Computed values

TM gives Cu8Ti3 (C2/m, no. 12) (remark: doubtful: it includes the strain energy of another functional's geometry) a formation energy of 0.0 eV/atom.
HSE gives AlSe2 (P1) a theoretical smallest direct gap of 2.138 eV, a shear modulus (Hill average) of 13.06 GPa, a Young's modulus (Hill average) of 31.47 GPa, a Poisson's ratio (Hill average) of 0.205, a longitudinal speed of sound in a polycrystal of 3.010 km/s and a transverse speed of sound in a polycrystal of 1.833 km/s.
r²SCAN predicts that PbTaNbO6 (P1, no. 1) has a volume of 15 Å³/atom.
GGA-PBEsol gives Ti3HfNb2GeSi2 (Amm2) a theoretical band gap of 0.0 eV.
GGA-PBEsol gives Y3NbO7 (Pnma, no. 62) a volume of 13 Å³/atom.
TASK gives InSiGe2C3N (Pm, no. 6) (on the lattice of GaSiGe2C3N) a theoretical smallest direct gap of 3.772 eV.
GGA-PBEsol gives Cu4InGaAl2S8 (Amm2) an onset of strong absorption (10 per μm) of 2.269 eV, a reflectance at 589 nm of 26.44 %, a refractive index at 589 nm of 3.052, an extinction coefficient at 589 nm of 0.421, a refractive index at 193 nm of 2.399 and an extinction coefficient at 193 nm of 1.858.
SG4 gives Mg3AlB8 (P6/mmm) a density of states within about 0.4 eV of the Fermi level of 0.189 states/eV per atom, a shear modulus (Hill average) of 126.9 GPa, a Young's modulus (Hill average) of 303.1 GPa, an elastic constant C11 of 490.0 GPa, an elastic constant C12 of 66.69 GPa and an elastic constant C13 of 26.45 GPa.